Calculated properties

perovskite BaZrO3 with 1 Al for Zr and 1 Nb for Zr in 8 formula units (lowest arrangement found, stress-free, space group Pm-3m, pseudocubic axes a ≤ b ≤ c) was studied in PBEsol on r2SCAN+rVV10 geometries (remark: not checked against measurements), where its avg. Ba Born effective charge (BEC, aa component) equals 2.76 e, its average Z*bb(Ba) equals 2.76 e, its average dynamical effective charge of barium in the c direction equals 2.76 e, its avg. Zr Born effective charge (BEC, aa component) equals 6.12 e, its average Z*bb(Zr) equals 6.12 e and its average dynamical effective charge of zirconium in the c direction equals 6.12 e.
Within PBEsol on r2SCAN+rVV10 geometries, BaZrO3 perovskite with 1 Ca on Zr sites and 1 oxygen vacancy per 8 f.u. (lowest-energy configuration found, zero stress, space group Pm, pseudocubic axes with a ≤ b ≤ c) (remark: not checked against measurements) is found to have an avg. Ba Born effective charge (BEC, aa component) of 2.80 e, an average Z*bb(Ba) of 2.65 e, an average dynamical effective charge of barium in the c direction of 2.71 e, an avg. Zr Born effective charge (BEC, aa component) of 5.60 e, an average Z*bb(Zr) of 5.79 e and an average dynamical effective charge of zirconium in the c direction of 5.79 e.